Computed values

Crystal	Space group	System	Theory	Remark	Result
ordered PtSe$_{1.5}$S$_{0.5}$	P$\bar{3}$m1, trigonal	T/K = 600	r2SCAN+rVV10	-	median group speed of heat-carrying modes in the direction of best heat conduction 2.1 km s⁻¹; median phonon scattering time for heat-carrying modes in the direction of best heat conduction 19 ps
HfP$_{2}$S$_{6}$	Fdd2, orthorhombic	hole carriers	r2SCAN+SOC	-	thermopower at 600 K for a doping level of 1e+18 cm⁻³ 727 uV/K; thermopower at 600 K for a doping level of 1e+19 cm⁻³ 529 uV/K; thermopower at 600 K for a doping level of 1e+20 cm⁻³ 330 uV/K; thermopower at 600 K for a doping level of 1e+21 cm⁻³ 130 uV/K
CuBr$_{2}$	C2/m, monoclinic	-	r2SCAN+rVV10	-	average frequency weighted by the Cu partial VDOS 145 cm^-1; average frequency weighted by the Br partial VDOS 114 cm^-1
Zn$_{2}$TaN$_{3}$	Cmc2$_{1}$, orthorhombic	T/K = 300	DFT (r2SCAN)	-	cubic-to-harmonic force ratio in percent at classical thermal displacements 16; % of heat-carrying phonon scattering from 4ph processes 7; coherence contribution to lattice thermal conductivity in percent 1
NbO$_{2}$	C2/m, monoclinic	negative charge carriers (e⁻)	HSE06+SOC	-	thermopower at 600 K for a doping level of 1e+18 cm⁻³ -142 uV/K; thermopower at 600 K for a doping level of 1e+19 cm⁻³ -222 uV/K; thermopower at 600 K for a doping level of 1e+20 cm⁻³ -254 uV/K; thermopower at 600 K for a doping level of 1e+21 cm⁻³ -90 uV/K
PtS	P4$_{2}$/m, tetragonal	-	DFT (r2SCAN)	-	one-dimensional rms displacement of Pt atoms at 0 K 0.028 Å; one-dimensional rms displacement of S atoms at 0 K 0.041 Å
ordered GeTe$_{0.875}$Se$_{0.125}$	R3m, rhombohedral	-	r2SCAN+rVV10	-	Ge c-axis RMS displacement at 298 K 0.118 Å; Ge RMS displacement ⊥ c at 298 K 0.118 Å; Te c-axis RMS displacement at 298 K 0.110 Å; Te RMS displacement ⊥ c at 298 K 0.100 Å; Se c-axis RMS displacement at 298 K 0.125 Å; Se RMS displacement ⊥ c at 298 K 0.111 Å
zinkosite (ZnSO$_{4}$)	-	-	DFT (r2SCAN)	-	minimum sulfur–oxygen bond distance d$_{min}$ 1.47 Å; minimum zinc–oxygen bond distance d$_{min}$ 1.97 Å
ZnCO$_{3}$	Pnma, orthorhombic	T/K = 600	DFT (r2SCAN)	-	50% thermal conductivity accumulation frequency 76 cm^-1; 90% thermal conductivity accumulation frequency 283 cm^-1
ordered Mg$_{0.2}$Zn$_{0.8}$Te	P3m1, trigonal	T/K = 300	r2SCAN+rVV10	-	median mean free path (MFP) of heat-conducting phonons 270 nm; median heat-carrier speed 1.9 km s⁻¹; thermal-conductivity-weighted median phonon lifetime 160 ps
Ti2Ni2GaSb	I-42d	-	DFT (r2SCAN)	-	wavenumber ν̃ of the most intense IR line 260 cm^-1; infrared intensity I$_{IR}$ of the strongest IR-active phonon 1067 km/mol; sum of IR intensities 2726 km/mol; ω$_{LO}$,max 314 cm^-1
WO$_{2}$(TeO$_{3}$)	Cc, monoclinic	negative charge carriers (e⁻)	r2SCAN+SOC	-	thermopower at room temperature for a doping level of 1e+18 cm⁻³ -685 uV/K; thermopower at room temperature for a doping level of 1e+19 cm⁻³ -488 uV/K; thermopower at room temperature for a doping level of 1e+20 cm⁻³ -302 uV/K; thermopower at room temperature for a doping level of 1e+21 cm⁻³ -145 uV/K
HgZnSe2	Pmn21	-	r2SCAN+SOC	The undoped crystal's own electrons and holes change the coefficient by 10 μV/K or more up to 10¹⁹ per cm³ at 600 K and up to 10¹⁹ at 900 K, and the second set's often at heavier doping and lower temperature too. Those values, of which some even have their sign reversed, hang on the gap, and on giving electrons and holes the same relaxation time. r2SCAN usually makes a gap too narrow. HSE06 gives these bands a gap of 0.82 eV	intrinsic carrier conc. (T = 300 K) 4.4e+15 cm⁻³; intrinsic carrier conc. (T = 600 K) 3.5e+17 cm⁻³; intrinsic carrier conc. (T = 900 K) 2e+18 cm⁻³
NaTbSe$_{2}$	R$\bar{3}$m, rhombohedral	hole carriers	hybrid DFT (HSE06)	-	thermopower at room temperature for a doping level of 1e+18 cm⁻³ 538 uV/K; thermopower at room temperature for a doping level of 1e+19 cm⁻³ 343 uV/K; thermopower at room temperature for a doping level of 1e+20 cm⁻³ 170 uV/K; thermopower at room temperature for a doping level of 1e+21 cm⁻³ 73 uV/K
Ba$_{4}$GeP	P4/mmm, tetragonal	-	DFT (r2SCAN)	-	mean on-site interatomic force constant (IFC) for Ba 38 N/m; mean on-site interatomic force constant (IFC) for Ge 48 N/m; mean on-site interatomic force constant (IFC) for P 50 N/m
LaTaON2	Fmmm	electrons	r2SCAN+SOC	The undoped crystal's own electrons and holes change the coefficient by 10 μV/K or more up to 10¹⁸ per cm³ at 900 K, and the second set's often at heavier doping and lower temperature too. Those values hang on the gap, and on giving electrons and holes the same relaxation time. r2SCAN usually makes a gap too narrow. HSE06 gives these bands a gap of 1.60 eV	thermopower at 600 K for a doping level of 1e+18 cm⁻³ -625 uV/K; thermopower at 600 K for a doping level of 1e+19 cm⁻³ -428 uV/K; thermopower at 600 K for a doping level of 1e+20 cm⁻³ -235 uV/K; thermopower at 600 K for a doping level of 1e+21 cm⁻³ -77 uV/K